First-principles data

Calculations on La$_{6}$As$_{2}$SbBi$_{3}$ (C2/m, No. 12) (under 1.5 GPa pressure) with optB88-vdW yield an average DOS within approximately ±0.4 eV of the Fermi level of 0.216 states/eV per atom.
Calculations on Ga$_{4}$Sb$_{3}$As (Cm, No. 8) with r²SCAN yield an average DOS within approximately ±0.4 eV of the Fermi level of 0.033 states/eV per atom, a max. Γ phonon freq. (computed cell) of 236.1 1/cm and an enthalpy of mixing ΔH$_{mix}$ from the P63mc end members GaAs and GaSb of 26.64 meV atom⁻¹.
With AM05, we obtain for Nb$_{2}$Mo$_{2}$V$_{3}$CrC$_{4}$ (I4mm, No. 107) an average DOS within approximately ±0.4 eV of the Fermi level of 0.607 states/eV per atom.
With GGA-PBEsol, we obtain for ZrRh3 (R-3m) an average DOS within approximately ±0.4 eV of the Fermi level of 0.899 states/eV per atom and a max. Γ phonon freq. (computed cell) of 228.6 1/cm.